DFT results

Within r2SCAN, AgGaGeS4 [I-4] is found to have a largest longitudinal component of the piezoelectric stress tensor in any direction of 0.21 C/m2, a largest longitudinal piezoelectric charge coefficient of 4.2 pC/N, a largest shear piezoelectric modulus d of 8.6 pC/N, a hydrostatic d coefficient magnitude of 0.0 pC/N, a longitudinal piezoelectric g constant maximised over direction of 54.5 mV m/N and a highest thickness coupling coefficient k_t² of 0.8 %.
Within r2SCAN+U and HSE06, h-LiMnBO3 is found to have a largest longitudinal component of the piezoelectric stress tensor in any direction of 0.43 C/m2, a largest longitudinal piezoelectric charge coefficient of 3.3 pC/N, a largest shear piezoelectric modulus d of 6.7 pC/N, a hydrostatic d coefficient magnitude of 0.0 pC/N, a longitudinal piezoelectric g constant maximised over direction of 50.1 mV m/N and a highest thickness coupling coefficient k_t² of 1.4 %.
Ba4OBr6 [P63mc] was studied in r2SCAN+rVV10 and r2SCAN, where its largest longitudinal component of the piezoelectric stress tensor in any direction equals 0.26 C/m2, its largest longitudinal piezoelectric charge coefficient equals 11.2 pC/N, its largest shear piezoelectric modulus d equals 12.1 pC/N, its hydrostatic d coefficient magnitude equals 3.0 pC/N, its longitudinal piezoelectric g constant maximised over direction equals 147 mV m/N and its highest thickness coupling coefficient k_t² equals 2.3 %.
Within r2SCAN+U and HSE06, Ni3B7O13I [F-43c] is found to have a largest longitudinal component of the piezoelectric stress tensor in any direction of 2.95 C/m2, a largest longitudinal piezoelectric charge coefficient of 21.1 pC/N, a largest shear piezoelectric modulus d of 36.5 pC/N, a hydrostatic d coefficient magnitude of 0.0 pC/N, a longitudinal piezoelectric g constant maximised over direction of 69.9 mV m/N and a highest thickness coupling coefficient k_t² of 13.6 %.
KIO3 [R3c] was studied in r2SCAN, where its largest longitudinal component of the piezoelectric stress tensor in any direction equals 1.36 C/m2, its largest longitudinal piezoelectric charge coefficient equals 73.5 pC/N, its largest shear piezoelectric modulus d equals 66.3 pC/N, its hydrostatic d coefficient magnitude equals 47.4 pC/N, its longitudinal piezoelectric g constant maximised over direction equals 436 mV m/N and its highest thickness coupling coefficient k_t² equals 47.0 %.
Within r2SCAN+rVV10 and r2SCAN, Ag2HgGeTe2S2 [C2] is found to have a largest longitudinal component of the piezoelectric stress tensor in any direction of 0.48 C/m2, a largest longitudinal piezoelectric charge coefficient of 14.1 pC/N, a largest shear piezoelectric modulus d of 29.3 pC/N, a hydrostatic d coefficient magnitude of 0.0 pC/N, a longitudinal piezoelectric g constant maximised over direction of 95.9 mV m/N and a highest thickness coupling coefficient k_t² of 2.7 %.
AgCd2AlS4 [I-42m] was studied in r2SCAN, where its largest longitudinal component of the piezoelectric stress tensor in any direction equals 0.37 C/m2, its largest longitudinal piezoelectric charge coefficient equals 6.9 pC/N, its largest shear piezoelectric modulus d equals 13.8 pC/N, its hydrostatic d coefficient magnitude equals 0.0 pC/N, its longitudinal piezoelectric g constant maximised over direction equals 86.7 mV m/N and its highest thickness coupling coefficient k_t² equals 1.7 %.
AgAlP2S6 [C2] was studied in r2SCAN+rVV10 and r2SCAN, where its largest longitudinal component of the piezoelectric stress tensor in any direction equals 0.04 C/m2, its largest longitudinal piezoelectric charge coefficient equals 0.8 pC/N, its largest shear piezoelectric modulus d equals 2.3 pC/N, its hydrostatic d coefficient magnitude equals 0.1 pC/N, its longitudinal piezoelectric g constant maximised over direction equals 13.7 mV m/N and its highest thickness coupling coefficient k_t² equals 0.0 %.
Within r2SCAN, YAgMgF6 [P42nm] is found to have a largest longitudinal component of the piezoelectric stress tensor in any direction of 0.13 C/m2, a largest longitudinal piezoelectric charge coefficient of 2.1 pC/N, a largest shear piezoelectric modulus d of 3.3 pC/N, a hydrostatic d coefficient magnitude of 0.2 pC/N, a longitudinal piezoelectric g constant maximised over direction of 40.0 mV m/N and a highest thickness coupling coefficient k_t² of 0.2 %.
Cu2HgSiTeS3 [Cm] was studied in r2SCAN, where its largest longitudinal component of the piezoelectric stress tensor in any direction equals 0.57 C/m2, its largest longitudinal piezoelectric charge coefficient equals 8.7 pC/N, its largest shear piezoelectric modulus d equals 23.8 pC/N, its hydrostatic d coefficient magnitude equals 2.4 pC/N, its longitudinal piezoelectric g constant maximised over direction equals 53.6 mV m/N and its highest thickness coupling coefficient k_t² equals 1.9 %.
Within r2SCAN, Cu2ZnSiTe2S2 [Fmm2] is found to have a largest longitudinal component of the piezoelectric stress tensor in any direction of 0.19 C/m2, a largest longitudinal piezoelectric charge coefficient of 2.2 pC/N, a largest shear piezoelectric modulus d of 2.2 pC/N, a hydrostatic d coefficient magnitude of 1.8 pC/N, a longitudinal piezoelectric g constant maximised over direction of 23.8 mV m/N and a highest thickness coupling coefficient k_t² of 0.4 %.
CaFeV(P2O7)2 [P1] was studied in r2SCAN+U and HSE06, where its largest longitudinal component of the piezoelectric stress tensor in any direction equals 1.05 C/m2, its largest longitudinal piezoelectric charge coefficient equals 10.9 pC/N, its largest shear piezoelectric modulus d equals 14.4 pC/N, its hydrostatic d coefficient magnitude equals 9.0 pC/N, its longitudinal piezoelectric g constant maximised over direction equals 117 mV m/N and its highest thickness coupling coefficient k_t² equals 10.8 %.
MgAu2(SO4)4 [Fdd2] was studied in r2SCAN, where its largest longitudinal component of the piezoelectric stress tensor in any direction equals 0.13 C/m2, its largest longitudinal piezoelectric charge coefficient equals 2.6 pC/N, its largest shear piezoelectric modulus d equals 4.2 pC/N, its hydrostatic d coefficient magnitude equals 0.2 pC/N, its longitudinal piezoelectric g constant maximised over direction equals 44.8 mV m/N and its highest thickness coupling coefficient k_t² equals 0.3 %.
Within r2SCAN, CaYAl3O7 [P21] is found to have a largest longitudinal component of the piezoelectric stress tensor in any direction of 0.57 C/m2, a hydrostatic d coefficient magnitude of 1.2 pC/N, a longitudinal piezoelectric g constant maximised over direction of 75.0 mV m/N, a highest thickness coupling coefficient k_t² of 1.3 % and a largest effective e31 of a substrate-clamped film of 1.21 C/m2.
Within r2SCAN+rVV10 and r2SCAN, ZnBeTe2 [Pna21] is found to have a largest longitudinal component of the piezoelectric stress tensor in any direction of 0.19 C/m2, a largest longitudinal piezoelectric charge coefficient of 1.8 pC/N, a largest shear piezoelectric modulus d of 2.0 pC/N, a hydrostatic d coefficient magnitude of 0.6 pC/N, a longitudinal piezoelectric g constant maximised over direction of 21.0 mV m/N and a highest thickness coupling coefficient k_t² of 0.3 %.
CaLaMnNbO6 [Pc] was studied in r2SCAN+U and HSE06, where its largest longitudinal component of the piezoelectric stress tensor in any direction equals 0.52 C/m2, its largest longitudinal piezoelectric charge coefficient equals 4.0 pC/N, its largest shear piezoelectric modulus d equals 5.9 pC/N, its hydrostatic d coefficient magnitude equals 1.2 pC/N, its longitudinal piezoelectric g constant maximised over direction equals 12.4 mV m/N and its highest thickness coupling coefficient k_t² equals 0.4 %.
NaSnN [P63mc] was studied in r2SCAN+rVV10 and r2SCAN, where its largest longitudinal component of the piezoelectric stress tensor in any direction equals 0.45 C/m2, its largest longitudinal piezoelectric charge coefficient equals 9.7 pC/N, its largest shear piezoelectric modulus d equals 23.3 pC/N, its hydrostatic d coefficient magnitude equals 3.5 pC/N, its longitudinal piezoelectric g constant maximised over direction equals 90.6 mV m/N and its highest thickness coupling coefficient k_t² equals 2.3 %.
ZnCr2SnO6 [R3] was studied in r2SCAN+U and HSE06, where its largest longitudinal component of the piezoelectric stress tensor in any direction equals 0.62 C/m2, its largest longitudinal piezoelectric charge coefficient equals 3.6 pC/N, its largest shear piezoelectric modulus d equals 5.3 pC/N, its hydrostatic d coefficient magnitude equals 0.6 pC/N, its longitudinal piezoelectric g constant maximised over direction equals 27.4 mV m/N and its highest thickness coupling coefficient k_t² equals 1.0 %.
MgAl2Te4 [I-42m] was studied in r2SCAN+rVV10 and r2SCAN, where its largest longitudinal component of the piezoelectric stress tensor in any direction equals 0.13 C/m2, its largest longitudinal piezoelectric charge coefficient equals 2.8 pC/N, its largest shear piezoelectric modulus d equals 5.3 pC/N, its hydrostatic d coefficient magnitude equals 0.0 pC/N, its longitudinal piezoelectric g constant maximised over direction equals 36.4 mV m/N and its highest thickness coupling coefficient k_t² equals 0.3 %.
ordered AlSb0.5P0.5 [I-42d] was studied in r2SCAN+rVV10 and r2SCAN, where its largest longitudinal component of the piezoelectric stress tensor in any direction equals 0.05 C/m2, its largest longitudinal piezoelectric charge coefficient equals 0.5 pC/N, its largest shear piezoelectric modulus d equals 0.9 pC/N, its hydrostatic d coefficient magnitude equals 0.0 pC/N, its longitudinal piezoelectric g constant maximised over direction equals 5.1 mV m/N and its highest thickness coupling coefficient k_t² equals 0.0 %.
Within r2SCAN+U and HSE06, MnPtSbO6 [Pc] is found to have a largest longitudinal component of the piezoelectric stress tensor in any direction of 0.54 C/m2, a largest longitudinal piezoelectric charge coefficient of 3.1 pC/N, a largest shear piezoelectric modulus d of 5.4 pC/N, a hydrostatic d coefficient magnitude of 1.4 pC/N, a longitudinal piezoelectric g constant maximised over direction of 29.8 mV m/N and a highest thickness coupling coefficient k_t² of 0.7 %.
Zn4MnSe5 [Cm] was studied in r2SCAN and PBEsol+U, where its largest longitudinal component of the piezoelectric stress tensor in any direction equals 0.03 C/m2, its largest longitudinal piezoelectric charge coefficient equals 0.4 pC/N, its largest shear piezoelectric modulus d equals 0.9 pC/N, its hydrostatic d coefficient magnitude equals 0.1 pC/N, its longitudinal piezoelectric g constant maximised over direction equals 4.6 mV m/N and its highest thickness coupling coefficient k_t² equals 0.0 %.
Within r2SCAN, Na2BaSi2O6 [P21] is found to have a largest longitudinal component of the piezoelectric stress tensor in any direction of 0.22 C/m2, a largest longitudinal piezoelectric charge coefficient of 3.6 pC/N, a largest shear piezoelectric modulus d of 6.4 pC/N, a hydrostatic d coefficient magnitude of 1.2 pC/N, a longitudinal piezoelectric g constant maximised over direction of 46.7 mV m/N and a highest thickness coupling coefficient k_t² of 0.7 %.
Within r2SCAN, Na3Ca3InP4 [P63mc] is found to have a largest longitudinal component of the piezoelectric stress tensor in any direction of 0.39 C/m2, a largest longitudinal piezoelectric charge coefficient of 6.3 pC/N, a largest shear piezoelectric modulus d of 9.7 pC/N, a hydrostatic d coefficient magnitude of 1.9 pC/N, a longitudinal piezoelectric g constant maximised over direction of 42.8 mV m/N and a highest thickness coupling coefficient k_t² of 1.2 %.
Within r2SCAN+U and HSE06, Zn2MnSbO6 [P1] is found to have a largest longitudinal component of the piezoelectric stress tensor in any direction of 0.69 C/m2, a largest longitudinal piezoelectric charge coefficient of 4.8 pC/N, a largest shear piezoelectric modulus d of 8.1 pC/N, a hydrostatic d coefficient magnitude of 2.0 pC/N, a longitudinal piezoelectric g constant maximised over direction of 35.8 mV m/N and a highest thickness coupling coefficient k_t² of 1.6 %.
Within r2SCAN, ordered Cd0.25Zn0.75O [P3m1] is found to have a largest longitudinal component of the piezoelectric stress tensor in any direction of 1.14 C/m2, a largest longitudinal piezoelectric charge coefficient of 12.9 pC/N, a largest shear piezoelectric modulus d of 28.2 pC/N, a hydrostatic d coefficient magnitude of 0.9 pC/N, a longitudinal piezoelectric g constant maximised over direction of 117 mV m/N and a highest thickness coupling coefficient k_t² of 6.0 %.
Within r2SCAN+rVV10 and r2SCAN, YInGeS4 [P21] is found to have a largest longitudinal component of the piezoelectric stress tensor in any direction of 0.67 C/m2, a largest longitudinal piezoelectric charge coefficient of 9.2 pC/N, a largest shear piezoelectric modulus d of 16.0 pC/N, a hydrostatic d coefficient magnitude of 12.5 pC/N, a longitudinal piezoelectric g constant maximised over direction of 53.2 mV m/N and a highest thickness coupling coefficient k_t² of 3.6 %.
Within r2SCAN, KBePO4 [Pna21] is found to have a largest longitudinal component of the piezoelectric stress tensor in any direction of 0.27 C/m2, a largest longitudinal piezoelectric charge coefficient of 3.5 pC/N, a largest shear piezoelectric modulus d of 6.9 pC/N, a hydrostatic d coefficient magnitude of 1.1 pC/N, a longitudinal piezoelectric g constant maximised over direction of 61.7 mV m/N and a highest thickness coupling coefficient k_t² of 0.9 %.
Within r2SCAN+rVV10 and r2SCAN, Sr2ScAlSe5 [Cmc21] is found to have a largest longitudinal component of the piezoelectric stress tensor in any direction of 0.13 C/m2, a largest longitudinal piezoelectric charge coefficient of 2.8 pC/N, a largest shear piezoelectric modulus d of 6.9 pC/N, a hydrostatic d coefficient magnitude of 3.1 pC/N, a longitudinal piezoelectric g constant maximised over direction of 23.4 mV m/N and a highest thickness coupling coefficient k_t² of 0.2 %.
Within r2SCAN, ordered AlAs0.5P0.5 [P-4m2] is found to have a largest longitudinal component of the piezoelectric stress tensor in any direction of 0.04 C/m2, a largest longitudinal piezoelectric charge coefficient of 0.3 pC/N, a largest shear piezoelectric modulus d of 0.6 pC/N, a hydrostatic d coefficient magnitude of 0.0 pC/N, a longitudinal piezoelectric g constant maximised over direction of 3.6 mV m/N and a highest thickness coupling coefficient k_t² of 0.0 %.
Ag2CuPO4 [P1] was studied in r2SCAN, where its largest longitudinal component of the piezoelectric stress tensor in any direction equals 1.05 C/m2, its largest longitudinal piezoelectric charge coefficient equals 17.0 pC/N, its largest shear piezoelectric modulus d equals 24.5 pC/N, its hydrostatic d coefficient magnitude equals 8.4 pC/N, its longitudinal piezoelectric g constant maximised over direction equals 165 mV m/N and its highest thickness coupling coefficient k_t² equals 11.5 %.
Li2ZnGe [F-43m] was studied in r2SCAN, where its largest longitudinal component of the piezoelectric stress tensor in any direction equals 1.05 C/m2, its largest longitudinal piezoelectric charge coefficient equals 7.6 pC/N, its largest shear piezoelectric modulus d equals 13.2 pC/N, its hydrostatic d coefficient magnitude equals 0.0 pC/N, its longitudinal piezoelectric g constant maximised over direction equals 25.9 mV m/N and its highest thickness coupling coefficient k_t² equals 2.6 %.